We ran optB88-vdW//rev-vdW-DF2 on CH3F adsorbed on the Si-terminated HfSi(210) surface (b < c < a) (remark: the same calculation in rev-vdW-DF2 missed its lab check) and found that its adsorption energy (negative if bound) is -0.66 eV and its formation energy (against CH4(g), HF(g) and H2(g)) is 0.41 eV.

We ran ωB97M-V//r2SCAN+rVV10 on SiMe3(NHSiMe3) adsorbed on Ge(100)-(2×1), with one OH and one H on each dimer, and every OH on the same side of the row (associative (non-dissociative) adsorption at 0.78 nm⁻²) (remark: not checked against measurements) and found that its adsorption energy (negative if bound) is -0.96 eV.

When SiH3CH3* on Ni/Si-terminated NiSi(111) precovered with 5.2 CH3/nm² (simulation cell of 1.16 nm² in the surface plane) is calculated with optB88-vdW//rev-vdW-DF2 (remark: the same calculation in rev-vdW-DF2 missed its lab check on clean surfaces), the adsorption energy (negative if bound) is -0.36 eV and the change in adsorption energy from the clean surface (positive if weaker) is 0.05 eV.

We ran RPBE//rev-vdW-DF2 on CH3 on PF3-precovered Mo(110) (3.6 PF3/nm²) (simulation cell of 1.12 nm² in the surface plane) (remark: the same calculation in rev-vdW-DF2 missed its lab check on clean surfaces) and found that its adsorption energy (negative if bound) is -2.22 eV and its change in adsorption energy from the clean surface (positive if weaker) is -0.17 eV.